Calculations on a Ru atom (in C6H8Ru; bonded to 4 C, and to O and 3 Ru of the surface) of reacted (benzene)(1,3-cyclohexadiene)ruthenium (split into C6H8Ru (on O and Ru) and C6H6 (with no bond to the surface)) on Ru(0001) slab with an ordered (2×2) overlayer of O adatoms in threefold hcp positions (¼ monolayer) (adsorbed at a surface density of 0.99 × 10¹⁴ per cm²) with PBEsol ΔSCF on r2SCAN+rVV10 geometries (remark: its lab check passed, but had no case like this; other products may be lower; less sure for a transition metal in a compound) yield a Ru 3d5/2 core-level binding energy (CLBE, Fermi-level reference, aligned to one measured peak) of 279.64 eV and a binding energy offset of the ruthenium 3d5/2 photoemission peak from the substrate's own peak of -0.36 eV.